Computed values

| compound | space group | system | functional | remark | result |
|---|---|---|---|---|---|
| IrMnMoGe | F-43m | - | DFT-LDA | - | electronic density of states near the Fermi level (within about 0.2 eV) 0.348 states/eV per atom; average electron speed at the Fermi level 3.431 10⁵ m/s; spin polarization near E_F 31.42 %; Hill shear modulus 99.17 GPa; Hill Young's modulus E_H 264.5 GPa; elastic stiffness coefficient c11 366.1 GPa |
| AuPtRh2Mg4 | R-3m | under biaxial strain of +1% in the (0001) plane | r2SCAN meta-GGA | - | electronic density of states near the Fermi level (within about 0.2 eV) 0.162 states/eV per atom; strain energy 2.467 meV per atom; mean in-plane stress (negative in compression) 2.612 GPa |
| NiPd3 | Cmmm | - | HSE06 hybrid DFT | - | electronic density of states near the Fermi level (within about 0.2 eV) 0.401 states/eV per atom; spin polarization near E_F -47.11 %; Hill shear modulus 68.78 GPa; Hill Young's modulus E_H 181.4 GPa; largest local magnetic moment (spin contribution) 1.430 Bohr magnetons; Hill-averaged Poisson ratio 0.318 |
| VNi3Pt3Si2 | I-4m2 | at a pressure of 6 GPa | r2SCAN meta-GGA | - | electronic density of states near the Fermi level (within about 0.2 eV) 0.446 states/eV per atom |
| Ir4RhFe | Amm2 | - | SCAN | - | electronic density of states near the Fermi level (within about 0.2 eV) 1.016 states/eV per atom; spin polarization near E_F 13.67 %; largest local magnetic moment (spin contribution) 3.151 Bohr magnetons |
| Nb2Co7 | C2/m | +1.6% biaxial strain in the (100) plane, other dimensions held | DFT (PBEsol) | - | electronic density of states near the Fermi level (within about 0.2 eV) 1.463 states/eV per atom; spin polarization near E_F -50.48 %; largest local magnetic moment (spin contribution) 1.027 Bohr magnetons; mean in-plane stress (negative in compression) 7.360 GPa |
| CdTiGa2 | P4/mmm | - | WC | - | electronic density of states near the Fermi level (within about 0.2 eV) 0.349 states/eV per atom; average electron speed at the Fermi level 6.091 10⁵ m/s; Hill shear modulus 55.57 GPa; Hill Young's modulus E_H 141.9 GPa; elastic stiffness coefficient c11 171.3 GPa; elastic stiffness coefficient c12 72.38 GPa |
| GaAl2Mg | I-4m2 | in the unit cell of MgIn2Ga | DFT-LDA | - | electronic density of states near the Fermi level (within about 0.2 eV) 0.423 states/eV per atom; average electron speed at the Fermi level 11.89 10⁵ m/s |
| PtCaSb2 | P4/nmm | in the unit cell of CaNiSb2 | DFT (PBEsol) | - | electronic density of states near the Fermi level (within about 0.2 eV) 0.475 states/eV per atom |
| Cu5V | Cmmm | in the unit cell of VNi5 | DFT (PBEsol) | - | electronic density of states near the Fermi level (within about 0.2 eV) 0.749 states/eV per atom; spin polarization near E_F 19.29 %; largest local magnetic moment (spin contribution) 1.320 Bohr magnetons |
| A15 PdV3 | - | under uniaxial strain of +1% in the [111] direction | HSE06 hybrid DFT | - | electronic density of states near the Fermi level (within about 0.2 eV) 1.134 states/eV per atom; strain energy 0.902 meV per atom; axial stress under uniaxial loading (tensile positive) 2.081 GPa |
| Ir2MoIn | P4/mmm | in the unit cell of MgMoIr2 | TM | - | electronic density of states near the Fermi level (within about 0.2 eV) 0.444 states/eV per atom; average electron speed at the Fermi level 6.452 10⁵ m/s |
| WMo2Te6 | C2/m | -1.2% biaxial strain in the (001) plane | optB88-vdW | doubtful: the average over energy may be far from the value at the Fermi level itself, and can even change the other way | electronic density of states near the Fermi level (within about 0.2 eV) 0.516 states/eV per atom |
| NdCeMg4Si4 | I4/mmm | - | MS-PBEl | - | electronic density of states near the Fermi level (within about 0.2 eV) 0.706 states/eV per atom; spin polarization near E_F 58.44 %; largest local magnetic moment (spin contribution) 2.851 Bohr magnetons |
| Ir5Ca | P6/mmm | - | BEEF-vdW | - | electronic density of states near the Fermi level (within about 0.2 eV) 1.479 states/eV per atom |
| niobium hemicarbide (Nb2C) | P-3m1 | +2% equibiaxial strain in (11-20), other strain components zero | r2SCAN meta-GGA | - | electronic density of states near the Fermi level (within about 0.2 eV) 0.320 states/eV per atom; average electron speed at the Fermi level 3.298 10⁵ m/s; strain energy 18.77 meV per atom; mean in-plane stress (negative in compression) 10.10 GPa |